Computed values

formula & case & functional & remark & log10(sr) at 300 °C, with sr the reactive sticking coefficient without blocking by the layer \\
\hline
adsorbed HCOOH splitting into adsorbed HCO and OH on Ru(10-15) predosed with 1.8 (EtCp) per nm² & 1.69 nm² surface supercell & harmonic transition-state theory on RPBE//rev-vdW-DF2 & any barrier to entering the layer is left out & -5.7 \\
HCOOH* dissociation into HCO* and OH* on Mo(110) with 4.5 preadsorbed N(CH3)2 per nm² & 1.12 nm² surface supercell & harmonic transition-state theory on r²SCAN+rVV10//rev-vdW-DF2 & the same calculation in rev-vdW-DF2 missed its lab check on clean surfaces' barriers; the layer rearranges into a higher form than its reference, and a lower one may exist; any barrier to entering the layer is left out & 0.0 \\
Ir(CH2CHCH2)3(ads) → Ir(CH2CHCH2)2(CH2CCH2)(ads) + H(ads) on Ir(111) at a NH precoverage of 5.6 nm⁻² & 1.61 nm² surface supercell & harmonic transition-state theory on optB88-vdW//rev-vdW-DF2 & the same calculation in rev-vdW-DF2 missed its lab check on clean surfaces' barriers; the layer has a lower arrangement that the search missed; the search may have missed a lower arrangement of the layer; any barrier to entering the layer is left out; may be too fast, as any rise to the separated fragments isn't counted & -4.8 \\
reaction Rh(C2H4)2(acac)* → Rh(C2H4)(acac)* + C2H4* on Rh(211) precovered with 5.6 CH3 per nm² & 1.78 nm² cell, acac: acetylacetonate & harmonic transition-state theory on RPBE//rev-vdW-DF2 & DFT didn't follow the whole path; may be too fast, as any rise to the separated fragments isn't counted & -36.4 \\